formula, space group, system, theory, remark, top zone-centre optical mode [cm^-1]
Au4 Mn1 Te4, "I-42m, tetragonal", -, PBEsol, without LO-TO splitting, 186
Mg2 O6 Sb1 Sc1, "R3, rhombohedral", -, PBEsol, without LO-TO splitting, 704
C20H28Cl2O4, "P21/c, monoclinic", -, HSE06+D3(BJ), without LO-TO splitting, 3241
C4 Hf1 Si1 Ta2, "R3m, rhombohedral", -, SevenNet-l3i5 (machine-learned potential), without LO-TO splitting, 685
HfAu2, I4/mmm, at 3 GPa, WC, without LO-TO splitting, 156
C14H16N2O6, "P-1, triclinic", -, r2SCAN+D3(BJ), without LO-TO splitting, 3631
ordered Mg0.5Cd0.5Se, "P3m1, trigonal", -, PBEsol, without LO-TO splitting, 270
AuCu3-type UAl3, -, -, r2SCAN, not the ground state; doubtful; without LO-TO splitting, 269
Ir2 Ta1, "Cmcm, orthorhombic", -, PET-OMat-S (machine-learned potential), without LO-TO splitting, 189
rutile NiF2, -, -, PBEsol, without LO-TO splitting, 495
Al5 Ni1 Ru4, "C2/m, monoclinic", -, PBEsol, without LO-TO splitting, 364
ordered Sc0.5In0.5N, "R-3m, rhombohedral", -, PET-MAD-S 1.6 (machine-learned potential), without LO-TO splitting, 607
Mo1 Si2 Ta2, "P4/mbm, tetragonal", -, PBEsol, without LO-TO splitting, 475
Fe2 Ge1 Hf1, "Fm-3m, cubic", -, LDA, without LO-TO splitting, 281
Cr2 Fe3 Sn3, "Pmmm, orthorhombic", -, SevenNet-0 (machine-learned potential), without LO-TO splitting, 223
NbCo4Ag5, P4/mmm, -, PET-OMat-S (machine-learned potential), without LO-TO splitting, 211
Cl2 O6 P2 Zr1, "P-3m1, trigonal", -, SevenNet-0+D3(BJ) (machine-learned potential), without LO-TO splitting, 1064
ordered Hg0.5Mg0.5Te, "R3m, rhombohedral", -, PBEsol, without LO-TO splitting, 243
Al2 Cu5 Ti3, "P4/mmm, tetragonal", -, SevenNet-0 (machine-learned potential), without LO-TO splitting, 234
TiMo2, P63/mmc, -, PBEsol, without LO-TO splitting, 349
C7H10O5, "P21, monoclinic", 6 GPa, rVV10, without LO-TO splitting, 3131
Co1 Fe2 Ni1, "P-6m2, hexagonal", -, EAM (force field), without LO-TO splitting, 295
C8H12N4, "P-1, triclinic", 2 GPa, r2SCAN+D3(BJ), without LO-TO splitting, 3193
C4H4As8, "P21/c, monoclinic", -, SevenNet-l3i5+D3(BJ) (machine-learned potential), doubtful: it relaxed to a cell whose proportions differ from the given one's by over 8%; without LO-TO splitting, 3085